Within r2SCAN, the (100) facet of sigma-Ta2Al [No. 136] is found to have a surface energy per unit area of 2.58 J/m^2.
The (110) facet of zinc-blende CdTe was studied in r²SCAN+rVV10, where its surface energy per unit area equals 0.37 J/m^2.
Within r2SCAN, the (001) facet of Cu2CdSiTe2Se2 [No. 42] is found to have a surface energy per unit area of 0.30 J/m^2.
The (001) surface of NbV2B4 [Immm] was studied in r2SCAN, where its surface energy per unit area equals 3.64 J/m^2.
The (10-11) facet of Cr2AlC MAX phase [No. 194] was studied in r2SCAN, where its surface energy per unit area equals 2.11 J/m^2.
The (11-1) surface of Ba3SrMg2Si4O14 [Cm] was studied in r2SCAN, where its surface energy per unit area equals 0.96 J/m^2.
The (111) facet of Zr5Al3 [No. 140] was studied in r2SCAN, where its surface energy per unit area equals 1.82 J/m^2.
Within r2SCAN, the (111) facet of clathrate-I Na4Si23 is found to have a surface energy per unit area of 0.84 J/m^2.
Within r²SCAN+rVV10, the (211) surface of Ba8P5Br [I-4] (remark: perhaps lowered by a distortion) is found to have a surface energy per unit area of 0.67 J/m^2.
Within r2SCAN, the (110) surface of Nb3Re2C [P4132] is found to have a surface energy per unit area of 2.74 J/m^2.
The (100) facet of Ag2CdSiO4 [No. 82] was studied in r2SCAN, where its surface energy per unit area equals 0.62 J/m^2.
The (11-1) surface of AlICl2 [C2/m] was studied in r²SCAN+rVV10, where its surface energy per unit area equals 0.09 J/m^2.
The (001) facet of Y4Ni2GaGe4 [No. 12] (spin-unpolarized) was studied in r2SCAN, where its surface energy per unit area equals 1.27 J/m^2.
The (110) facet of In2MoO6 [No. 136] was studied in r²SCAN+rVV10, where its surface energy per unit area equals 0.96 J/m^2.
Within r²SCAN+D4, the (021) facet of LaS5 [No. 63] (remark: perhaps lowered by a distortion) is found to have a surface energy per unit area of 0.18 J/m^2.
The (111) facet of Sr5Ti2N6 [No. 15] was studied in r²SCAN+rVV10, where its surface energy per unit area equals 1.14 J/m^2.
Within r2SCAN, the (10-11) surface of Ti2GeN [P63/mmc] is found to have a surface energy per unit area of 1.71 J/m^2.
The (111) facet of Ti6Rh7Al16 [No. 225] was studied in r2SCAN, where its surface energy per unit area equals 1.79 J/m^2.
Within r2SCAN, the (21-30) surface of ScAlO3 [P63cm] is found to have a surface energy per unit area of 1.42 J/m^2.
Within r²SCAN+U, the (11-20) facet of CuNbO3 [No. 161] is found to have a surface energy per unit area of 0.99 J/m^2.
Within r2SCAN, the (100) facet of Pd8In2Sb [No. 123] is found to have a surface energy per unit area of 1.37 J/m^2.
The (111) facet of Sr5Ta2O10 [No. 36] was studied in r2SCAN (remark: perhaps lowered by a distortion), where its surface energy per unit area equals 0.90 J/m^2.
The (110) facet of cubic SrNbO3 was studied in r2SCAN, where its surface energy per unit area equals 1.49 J/m^2.
Within r2SCAN, the (0001) surface of Mg2ZnAs2 [P3m1] is found to have a surface energy per unit area of 0.66 J/m^2.
Within r2SCAN, the (010) surface of TbTiO3F [P21/c] is found to have a surface energy per unit area of 0.71 J/m^2.
Within r2SCAN, the (20-1) facet of Sr2PtZn3 [No. 8] is found to have a surface energy per unit area of 0.68 J/m^2.
The (001) surface of Cd5TeS4 [I-4m2] was studied in r2SCAN, where its surface energy per unit area equals 0.48 J/m^2.
The (10-1) facet of MnNiSi2 [No. 4] was studied in r2SCAN, where its surface energy per unit area equals 1.65 J/m^2.
Within PBEsol, the (210) facet of A15 Mo3Ir is found to have a surface energy per unit area of 3.15 J/m^2.
Within r2SCAN, the (100) facet of Tl2PbO4 [No. 227] (remark: may be polar) is found to have a surface energy per unit area of 0.59 J/m^2.
The (30-31) surface of TbPd2Cu3 [P6/mmm] was studied in r2SCAN, where its surface energy per unit area equals 1.60 J/m^2.
Within r²SCAN+rVV10, the (001) facet of Ba6SnO2 [No. 12] is found to have a surface energy per unit area of 0.25 J/m^2.